DFT results

Ge5Si2 in Imma, neutral Ge-site vacancy (V_Ge) (site 1 of 3), supercell of 28 atoms, under silicon-rich conditions
functional: r²SCAN+SOC
remark: doubtful: a label or description may not fit the structure that was computed
formation energy: 2.81 eV

ordered CdSe0.625Te0.375 in P3m1
functional: r2SCAN
unit cell dimension a: 4.451 angstrom
lattice parameter c: 29.07 angstrom

HfCdF6, (001)-oriented film, thickness: approx. 8 Å
functional: LDA
calculated smallest direct gap: 5.206 eV

Cu2C3S3 in P-1, vanadium atom occupying a Cu lattice site (site 1 of 3), site fraction 1/8
functional: HSE03
total spin magnetic moment of the cell: 1.064 μB
maximum local spin moment: 2.009 μB

In2PdRhLa (100) surface in P4/nmm, 9.1 Å slab
functional: PBEsol
work function Φ: 3.83 eV

dicobalt carbide (110) surface in Pnnm, 12.2 Å slab
functional: PBEsol
E_surf: 2.56 J m-2

CuNiCo4 in P3m1
functional: PBEsol
unit cell dimension a: 2.459 angstrom
lattice parameter c: 12.09 angstrom
volumetric mass density: 9.392 g/cm3
average nearest-neighbor distance: 2.433 angstrom
minimum nearest-neighbour distance: 2.413 angstrom

Ti2As, (001)-oriented film, ≈14 Å thick, Ti → Zr substitution at the outermost Ti sites
functional: r2SCAN
work function Φ: 3.40 eV

Ti2MgC in R3m
functional: r²SCAN+D3(BJ)
DOS within ~0.4 eV of E_F: 0.682 states/eV per atom

Rh2SrSiGe in P4/nmm
functional: PET-OMat-S (machine-learned potential)
modulus of rigidity (Hill average): 43.56 GPa
E_VRH: 115.5 GPa
stiffness matrix element C11: 163.6 GPa
stiffness matrix element C12: 79.65 GPa
stiffness matrix element C13: 87.85 GPa
stiffness matrix element C33: 153.2 GPa

hexagonal tantalum diboride (11-20) surface, 7.7 Å slab
functional: r2SCAN
work function Φ: 4.71 eV
experiment: TaB2 (P6/mmm): work function 4.09 eV (298 K)

RbK2Tl3I6 in C2/m
functional: HSE06
CBM effective mass: 0.42 mₑ

Cu4AgIn3Co2 in Amm2
functional: PBEsol
magnetization M: 0.30 Bohr magnetons per atom

Ag3Au8Sr in Cm
functional: r2SCAN
DOS within ~0.4 eV of E_F: 0.233 states/eV per atom

Ti2ZrN3 in P-3m1, C atom occupying a N lattice site (C_N) (site 4 of 4), site fraction 1/24
functional: LDA
DOS within ~0.4 eV of E_F: 0.381 states/eV per atom

Zn4SeTeS2 in Cm
functional: PET-OMat-S (machine-learned potential)
E_f: -0.66 eV atom⁻¹